Calculated properties

transition-state theory on HSE06-D3(BJ)//r2SCAN+rVV10 gives the reaction [C2H5S]* + HfCp(NMe2)3 → NMe2* + [C2H5S]Hf(C5H5)(NMe2)2 (HfCp(NMe2)3 = (cyclopentadienyl)tris(dimethylamido)hafnium) at a full inhibitor layer of ethanethiol (bound by EtSH + OH* → C2H5S* + H2O; 3.3 per nm²), less one molecule per cell, on amorphous HfO2 with 6.7 OH per nm² (1.19 nm² cell, gas at 10 Pa) (remark: not checked against measurements; a lower path may exist; from a constrained structure, not a true saddle; one patch of a glass that a learned potential made; the products lie above the transition state; the separated products may be too high; with estimated vibrations) a base-10 logarithm of the per-site net rate in s⁻¹ at 150 °C, assuming no competing reactions of -5.1, a base-10 logarithm of the per-site net rate in s⁻¹ at 250 °C, assuming no competing reactions of -4.6 and a base-10 logarithm of the per-site net rate in s⁻¹ at 350 °C, assuming no competing reactions of -5.0. transition-state theory on optB88-vdW//r2SCAN+rVV10 predicts that the reaction Si-H* + MoCl5 → Si-Cl* + MoHCl4 at a full inhibitor layer of butylphosphonic acid (bound by BuPO3H2 + H* → PC4H10O3* + H2; 5.1 per nm²) on dimerized Si(100)-(2×1) surface saturated with one H atom per dimer atom (1.18 nm² surface unit cell, gas-phase pressure of 10 Pa) (remark: not checked against measurements; a surface atom is drawn up, over an unknown barrier; from a constrained structure, not a true saddle; other bonds change too; the final products' energy is unknown; with estimated vibrations) has a base-10 logarithm of the per-site net rate in s⁻¹ at 250 °C, assuming no competing reactions of -19.8, a base-10 logarithm of the per-site net rate in s⁻¹ at 400 °C, assuming no competing reactions of -15.5 and a base-10 logarithm of the per-site net rate in s⁻¹ at 550 °C, assuming no competing reactions of -12.7. transition-state theory on optB88-vdW//r2SCAN+rVV10 predicts that the reaction N-H* + Hf(NMe2)4 → N-Hf(NMe2)3* + HNMe2 (Hf(NMe2)4 = tetrakis(dimethylamido)hafnium) at a full inhibitor layer of (dimethylamino)trimethylsilane (bound by SiMe3(NMe2) + H* → SiC3H9* + C2H7N; 2.0 per nm²), less one molecule per cell, on (0001) surface of β-Si3N4 with 6.0 OH and 6.0 NH groups per square nanometre (1.50 nm² surface unit cell, gas-phase pressure of 10 Pa) (remark: not checked against measurements; an unconfirmed saddle; other bonds change too; the slab has a lower form; with estimated vibrations) has a base-10 logarithm of the per-site net rate in s⁻¹ at 150 °C, assuming no competing reactions of -3.5, a base-10 logarithm of the per-site net rate in s⁻¹ at 250 °C, assuming no competing reactions of -1.5 and a base-10 logarithm of the per-site net rate in s⁻¹ at 350 °C, assuming no competing reactions of -1.6. transition-state theory on rev-vdW-DF2//r2SCAN+rVV10 predicts that the reaction O-[C6H11]* + MoCl5 → O-MoCl4* + [C6H11]Cl at a full inhibitor layer of 3-hexyne (bound by hexyne + H* → C6H11*; 2.7 per nm²), less one molecule per cell, on amorphous MoO3 surface bearing 4.1 OH groups per square nanometer, a model of the native oxide on Mo metal (1.46 nm² surface unit cell, gas-phase pressure of 10 Pa) (remark: not checked against measurements; a structure isn't fully relaxed; from a constrained structure, not a true saddle; one patch of a glass that a learned potential made; with estimated vibrations) has a base-10 logarithm of the per-site net rate in s⁻¹ at 250 °C, assuming no competing reactions of -15.0, a base-10 logarithm of the per-site net rate in s⁻¹ at 400 °C, assuming no competing reactions of -12.1 and a base-10 logarithm of the per-site net rate in s⁻¹ at 550 °C, assuming no competing reactions of -10.2.